DFT results

| Compound | Space group | Case | Method | Remark | Result |
|---|---|---|---|---|---|
| capture of a free electron by vapor-phase TiCl(OH) with dissociation to TiCl⁻ + OH | - | - | ωB97M-V//ωB97X-D3(BJ) | not checked against measurements | thermochemical threshold energy at 0 K 4.07 eV |
| tetragonal germanium dioxide | - | C_O, neutral | DFT-PBEsol | - | on-site force constant of C (softest direction) 8.0 eV/Å²; on-site force constant of C (intermediate direction) 20.5 eV/Å²; on-site force constant of C (stiffest direction) 32.9 eV/Å² |
| otherwise clean Si(001)-2×1 under −3.0% in-plane strain | - | reaction Cl* + H* → HCl(g) (recombinative desorption) at the two atoms of one dimer (Si-Cl and Si-H), 2.22 nm² cell | RPBE//r²SCAN+rVV10 | r2SCAN+rVV10 missed its lab check on barriers; no saddle was found | activation barrier 2.22 eV |
| amorphous In-Ga-Zn-O (In:Ga:Zn = 2:1:1) | - | Zn atom (with a share of the trapped electrons; neighbours O at 2.00, 2.00 and 2.02 Å; nearest metal In at 2.85 Å; 1.43 Å from the defect) at an O vacancy (charge 0; the missing O was bonded to 2 In, 1 Ga and 1 Zn; nearest metals Zn at 1.4 Å, In at 2.3 Å, In at 2.4 Å, Ga at 2.4 Å and Zn at 3.5 Å) | HSE06 on r²SCAN geometries | such values missed their lab check; a learned potential made the glass; it may ionize in a larger cell; the sign means little, as η is near 1 | quadrupole coupling C_Q of ⁶⁷Zn -16.2 MHz; field-gradient asymmetry η 0.90 |
| amorphous In-Ga-Zn-O (In:Ga:Zn = 1:2:1) | - | O atom (neighbours Ga at 1.85 Å (which has 3 O), Ga at 1.85 Å (4 O), Zn at 2.00 Å (4 O); 2.86 Å from the defect) at an O vacancy (charge +1; the missing O was bonded to 1 In, 2 Ga and 1 Zn; nearest metals Ga at 1.8 Å, Zn at 2.3 Å, Ga at 2.4 Å, In at 2.5 Å and Ga at 3.6 Å) | DFT-r2SCAN | a learned potential made the glass; this form is never the stable one in HSE06 | net s spin on the atom (in its PAW sphere) 0.005 electrons; net p spin on the atom (in its PAW sphere) 0.063 electrons |
| CaPdIn2 | Cmcm | r2SCAN structure, axes a < c < b | DFT-PBEsol | - | mean Fermi velocity 7.24 ×10⁵ m/s |
| Be-doped wurtzite GaN with 6.25% cation substitution and compensating N vacancies on 2.08% of N sites | - | stress-free, one quasi-random Ga45Be3N47 cell | r²SCAN+rVV10 | - | density 5.918 g/cm³; effective polar phonon frequency (perpendicular to c) 558 cm-1; effective polar phonon frequency (along c) 539 cm-1 |
| the reaction CH3C(CH2)CH3* → CH3C(CH)CH3* + H* on Ir(111) | - | - | rev-vdW-DF2 | this method missed its lab check | activation barrier from the adsorbed reactant 0.25 eV; energy of the transition state relative to the gas-phase reactant -1.05 eV |
| 4H-silicon carbide | - | F_C, 4H polytype, hexagonal (h) C site, neutral, 1 unpaired electron, F relaxed off the site, 1e20 defects/cm³, averaged over directions | HSE06 (partly with r²SCAN force constants) + T-matrix and Boltzmann transport | the same calculation in r2SCAN missed its lab check; leaves out scattering by the defect's spin or reorientation; may not be converged in the phonon mesh; from a small supercell, whose images affect the defect strongly; rough, as a distortion around the defect is nearly unstable | lattice thermal conductivity at 200 K 247 W/(m K); lattice thermal conductivity at 400 K 119 W/(m K); lattice thermal conductivity at 600 K 84.5 W/(m K) |
| gas-phase reaction WF6 + SiH(OSiH3)3 → W(Si(OSiH3)3)F5 + HF | - | second reactant: a molecular model of a hydride; surface modeled: silica | transition-state theory with Eckart tunneling on r²SCAN-D4//ωB97X-D3(BJ) | not checked against measurements | log10 of the rate constant in cm³ molecule⁻¹ s⁻¹ (100 °C, high-pressure limit) -42.8; log10 of the rate constant in cm³ molecule⁻¹ s⁻¹ (200 °C, high-pressure limit) -36.9; log10 of the rate constant in cm³ molecule⁻¹ s⁻¹ (300 °C, high-pressure limit) -33.0; log10 of the rate constant in cm³ molecule⁻¹ s⁻¹ (400 °C, high-pressure limit) -30.2 |
| amorphous In-Ga-Zn oxide (In:Ga:Zn = 5:1:3) | - | In atom (bonded to 5 O; to 6 O without the defect; 3.48 Å from the defect) at interstitial H (charge -1; as H on metal; nearest metals In at 1.8 Å, Zn at 1.9 Å, In at 2.3 Å, Ga at 2.5 Å and Zn at 3.4 Å) | LAK on r²SCAN geometries | such values missed their lab check, which had only other elements; a learned potential made the glass; usually not the lowest form at this charge | quadrupole coupling C_Q of ¹¹⁵In 159 MHz |
| non-crystalline AlN | - | reaction Al-N + H2 → Al-H + H-N of one molecule with one Al-N bond, at one 2.06 Å bond picked as typical, with the attacked Al bonded to 4 N, and the leaving N to 5 Al at angles of 90°, 96°, 110° and 154° to the bond | r²SCAN on r²SCAN+rVV10 geometries | the same calculation in r2SCAN+rVV10 missed its lab check on reaction energies; a learned potential made the glass; other bonds change too; the search is unsure in glasses with a metal; the molecule falls apart with no barrier; includes a lasting rearrangement of the glass | reaction energy (from the free gas and the empty glass, negative if favourable) 1.51 eV |